compound; space group; system; functional; remark; result
low-density a-InGaZnO4 (ρ = 5.53 g/cm³); -; O atom (neighbours Ga at 1.85 Å (which has 4 O), Zn at 1.93 Å (4 O), In at 2.11 Å (5 O), Zn at 2.41 Å (5 O)), quenched structure 2, no defects; LAK ΔSCF on r²SCAN geometries; "not checked against measurements; a learned potential made the glass"; core-level O 1s binding-energy shift (relative to its element's mean in the defect-free film) -0.11 eV
Σ11 (113)[1-10] symmetric tilt grain boundary of CaF2-structured CoSi2 with substitutional Mn on Co sites; -; segregant areal density 2.13 nm^-2; LDA; the functionals differ on the solute's moment; magnetic moment of the Mn solute 0.61 μB
In-Ga-Zn oxide (amorphous, 2:2:1 metal atomic ratio); -; "O atom (bonded to 2 In and 1 Zn; 3.74 Å from the defect) at interstitial H (charge +1; as a hydroxyl; nearest metals Ga at 2.5 Å, Zn at 2.6 Å, In at 2.8 Å, In at 2.8 Å and In at 3.0 Å)"; r²SCAN; "such values missed their lab check; a learned potential made the glass"; "quadrupole coupling C_Q of ¹⁷O 5.75 MHz; field-gradient asymmetry η 0.39"
loss of one H atom from adsorbed N2H4 to the Ru(0001) surface, leaving NH2NH* and H*, at a NH precoverage of 9.8 per nm²; -; 1.02 nm² cell; rev-vdW-DF2; "this method missed its lab check on clean surfaces' barriers; the layer rearranges into a higher form than its reference, and a lower one may exist"; "activation barrier from the adsorbed reactant 1.11 eV; reverse activation barrier from the separately adsorbed products 0.67 eV; energy of the transition state relative to the gas-phase reactant 0.37 eV; energy of the transition state less that on the clean surface, both relative to the gas 1.24 eV"
cubic CoSi; P2_13, No. 198; random substitution of silicon by carbon, 6% of Si sites, equivalent to 3.1 per 100 total lattice sites; LDA on PBEsol geometries; -; density of states at the Fermi level 0.22 states/(eV atom)
NH2/NH-terminated β-Si3N4(0001) with 6.0 NH2 nm⁻² and 6.0 NH nm⁻²; -; "C atom (in C6H19HfN4; bonded to 3 H and N; one of 2 alike) of the adsorbed product of the step N-Hf(NEtMe)3* + N2H4 → N-Hf(NEtMe)2(NHNH2)* + HNEtMe (earlier: Hf(NEtMe)4 binds at N-H and loses NEtMe as HNEtMe), surface coverage 0.67 nm⁻²"; r²SCAN on r²SCAN+rVV10 geometries; the product may have lower forms; "Bader charge of C (ground state) 0.35 e; Bader charge of C (with the core hole, counting its charge) -0.74 e; adsorbate's gain of Bader electrons with the core hole (which overstates the charge transfer) 0.14; range of the initial-state C 1s shifts over the like atoms (highest less lowest) 0.28 eV"
aqueous half-reaction [MoOCl2(OH)(H2O)2] + H⁺ + e⁻ ⇌ [MoOCl2(H2O)3]; -; -; r²SCAN-D4/SMD//B3LYP-D4 with no outer waters; "the same calculation in ωB97M-V/SMD missed its lab check; the method's mean absolute error on like measurements is 0.26 V"; standard reduction potential vs SHE -0.63 V
C dangling bond back-bonded to three Si atoms near the interface of SiO2 on the polar (0001) and (000-1) faces of 4H-SiC; -; C-face (000-1) 4H-SiC under study at interface 2 with SiO2, defect depth 0.9 Å in the 4H-SiC; HSE; "one site in one model; this method failed its lab check"; transition level above valence band of 4H-SiC (0/-1) 1.84 eV
N2H4 adsorbed on AlN(0001) with NH2 on 3/4 of the top Al atoms and NH3 on the remaining 1/4; -; not dissociated, surface concentration 1.00E14 cm-2; rev-vdW-DF2//r²SCAN+rVV10; "not checked against measurements; the slab has an unscreened polarization field"; adsorption energy (negative if bound) -0.35 eV
the reactant complex of the gas-phase protolysis WO2Cl2 + N2H4 → WO2(NH2NH)Cl + HCl; -; singlet; ωB97X-D3(BJ); -; "W-Cl distance (bond that the reaction breaks) 2.35 Å; W-Cl Mayer bond order (bond that the reaction breaks) 0.92; H-N distance (bond that the reaction breaks) 1.02 Å; H-N Mayer bond order (bond that the reaction breaks) 0.95; W-N distance (bond that the reaction forms) 2.25 Å; W-N Mayer bond order (bond that the reaction forms) 0.53"
gaseous HfF4(OMe2); -; name: (dimethyl ether)tetrafluorohafnium; B2GP-PLYP-D3(BJ)//ωB97X-D3(BJ); "not checked against measurements; the ion is at best metastable"; anion vertical detachment energy 1.63 eV
reaction TaCp(CO)2* → TaCp(CO)* + CO* on Al-terminated Al3Ta(110); -; -; r²SCAN+rVV10//rev-vdW-DF2; this method puts whole depositions too far uphill; reaction energy (each species adsorbed separately) 0.23 eV
the gas-phase dissociation SbH2(NCO)⁺ → SbH(NCO)⁺ + H; -; -; ωB97M-V//ωB97X-D3(BJ); not checked against measurements; dissociation energy at 0 K 1.53 eV
*CCHCH(O)CH2CC + *O → *CCCH2CH(O)CC + *OH on W(110); -; -; rev-vdW-DF2; this method missed its lab check; activation barrier from the separately adsorbed reactants 1.95 eV
conversion of surface-bound cyclo[CCCHCHCHCH] to cyclo[CCCCHCHCH] by O adatoms, with OH* as co-product, on Ir(211); -; -; rev-vdW-DF2; not checked against measurements; reaction energy (each species adsorbed separately) 0.16 eV
missing tantalum atom on the C40 TaSi2(11-20) surface terminated by a mixed silicon–tantalum layer; -; most stable bulk-truncated termination; RPBE; "the same calculation in r2SCAN missed its lab check on pure metals' adatoms; a lower path may exist; a lower form of the defect may exist; this ideal face wouldn't be stable in equilibrium"; migration barrier (along [001]) 3.60 eV
BuPO3H2 adsorbed on amorphous Al2O3 with 7.2 OH per nm²; -; not dissociated, surface concentration 0.45E14 cm-2; HSE06-D3//r²SCAN+rVV10; "not checked against measurements; one small patch, and a learned potential made the glass; the surface is metastable, as it has a lower form"; adsorption energy (negative if bound) -2.59 eV
gas-phase electron-impact dissociative ionization CHFBr2 + e⁻ → Br⁺ + CHFBr + 2e⁻; -; -; PBE0-D3(BJ)//ωB97X-D3(BJ); -; thermochemical threshold energy at 0 K 14.46 eV
cubic Mo; Im-3m, No. 229; substitutional Ta (Mo site) at the 1/2⟨111⟩ dislocation of screw character, b = 1/2⟨111⟩, line direction ⟨111⟩, defect spacing of 8.1 Å along the line; r²SCAN on PBEsol geometries; "this method missed its lab check in other metals; only the best place tried, as it's hardly bound or is repelled"; binding energy to the dislocation (positive if they attract) 0.01 eV
Ge-I; -; substitutional tin next to a hydrogen interstitial, net spin moment: 1 μB for charge 0, 0 μB for charge -1; HISS; "one charge is never the lowest (negative U); from an extrapolated curve; such barriers missed their lab check, and real ones can be far lower"; classical capture barrier from the configuration-coordinate curves (hole capture at charge -1) 0.27 eV
adatom of Mo on free-standing monolayer MoS2 (2H) under 2% biaxial compression; -; -; HSE; "the same atoms are lower as another defect; not checked against measurements"; binding energy of the free neutral atom to the sheet (positive if bound) 0.57 eV
4H-polytype SiC(11-20) otherwise covered by H; -; reaction SiH3* → SiH3(g) (desorption of a radical) at a surface Si atom, H on an adjacent C, 1.07 nm² surface cell; r²SCAN+rVV10; not checked against measurements; desorption energy 3.06 eV
bare TiN(100); -; Mo atom (bonded to 5 Cl, and to N of the surface) of intact adsorbed MoCl5, coverage 0.86 per nm²; r²SCAN ΔSCF on r²SCAN+rVV10 geometries; "its lab check passed, but had no case like this; may be in another magnetic state; its calibration, in a metal, may not carry over; less sure for a transition metal in a compound"; core-level Mo 3d5/2 binding energy (from the Fermi level, calibrated to one measured line) 228.22 eV
orthorhombic Ni4YSi; Cmmm, No. 65; r2SCAN-optimized geometry with lattice parameters c < a < b; LAK; -; "ballistic conductance per area (across the (001) plane) 0.669 ×10¹⁵ S/m²; ballistic conductance per area (across the (100) plane) 0.573 ×10¹⁵ S/m²; ballistic conductance per area (across the (010) plane) 0.725 ×10¹⁵ S/m²; ballistic conductance per area (across the (110) plane) 0.605 ×10¹⁵ S/m²; ballistic conductance per area (across the (101) plane) 0.635 ×10¹⁵ S/m²; ballistic conductance per area (across the (011) plane) 0.709 ×10¹⁵ S/m²"